Calculated properties

crystal  system  functional  remark  result
hydroxylated α-Al2O3(0001) surface with 15.3 bridging OH groups per nm²  O atom (in C4H10AlO4; bonded to C and Al; accepting an H bond from O) of the adsorbed product of the step O-AlMe(OiPr)* + O3 → O-Al(OiPr)(OOOMe)* (earlier: AlMe2(OiPr) monomer binds at O-H and loses Me as CH4), coverage 0.73 per nm²  r²SCAN+rVV10  the product may have lower forms  r(O-C) 1.41 Å; r(O-Al) 1.78 Å; H-bond distance as acceptor, measured to the H on the donor O 1.84 Å; height along the surface normal, measured from the adsorbate-free slab's topmost heavy atom 2.2 Å
amorphous HfO2 surface with F at an areal density of 6.7 atoms/nm²  O atom (bonded to C, and to Hf of the surface) of intact adsorbed acetic acid, coverage 0.84 per nm²  r²SCAN+rVV10  one small patch, and a learned potential made the glass; the surface is metastable, as it has a lower form; at best metastable, as a reacted form is lower; a bond of the surface opens  r(O-C) 1.24 Å; interatomic distance of the O-Hf bond (adsorbate to substrate) 2.13 Å; height along the surface normal, measured from the adsorbate-free slab's topmost heavy atom -0.6 Å